Simulation summary

trirutile magnesium antimonate
functional: r2SCAN
electron effective mass: 0.31 m_e

LiHg<sub>2</sub>Br<sub>5</sub> (space group P1, #1)
functional: r2SCAN+rVV10
electron effective mass: 0.59 m_e

diantimony triselenide (space group P2<sub>1</sub>/m, #11)
functional: r2SCAN+rVV10
electron effective mass: 0.21 m_e
experiment: Sb2Se3 (Pnma): electron mass = 2.2 m_e

UCu2K2S4 (space group C2/m)
functional: r2SCAN
electron effective mass: 15.00 m_e